Crystal; Case; Theory; Remark; Result
gas-phase ligand exchange Co(acac)2 + Si2H6 → CoH(acac) + CH3C(O)CHC(CH3)OSiH2SiH3; acac: acetylacetonate; PW6B95-D3(BJ)//ωB97X-D3(BJ); not checked against measurements; H(products) − H(reactants) at 298 K 155.6 kJ/mol
gas-phase ligand-exchange reaction WH₃(O)Cl + BH₃ → WH₄(O) + BH₂Cl; -; r²SCAN-D4//ωB97X-D3(BJ); not checked against measurements; H(products) − H(reactants) at 298 K 98.7 kJ/mol
gas-phase reaction Hf(CH3)2Cp2 + Si(OH)(NH2)3 → Hf(OSi(NH2)3)(CH3)2Cp + CpH; "second reactant: a molecular model of a silanol on nitride; surface modeled: silicon nitride"; ωB97M-V//ωB97X-D3(BJ); "not checked against measurements; the new group bends back onto the metal, which a surface may not allow"; "H(products) − H(reactants) at 298 K -6.6 kJ/mol; ΔG_rxn (100 °C, 1 bar) -4.9 kJ/mol; ΔG_rxn (200 °C, 1 bar) -3.6 kJ/mol; ΔG_rxn (300 °C, 1 bar) -2.1 kJ/mol; ΔG_rxn (400 °C, 1 bar) -0.4 kJ/mol"
formation of CoH(CH₃)(CO)₃ from Co(CO)₃ and CH₄ by gas-phase oxidative addition; -; ωB97M-V//ωB97X-D3(BJ); "this method missed its lab check on transition metals' reaction enthalpies; a species has a lower, rearranged form"; "H(products) − H(reactants) at 298 K 76.9 kJ/mol; ΔG_rxn (100 °C, 1 bar) 122.7 kJ/mol; ΔG_rxn (200 °C, 1 bar) 134.9 kJ/mol; ΔG_rxn (300 °C, 1 bar) 146.7 kJ/mol; ΔG_rxn (400 °C, 1 bar) 158.3 kJ/mol"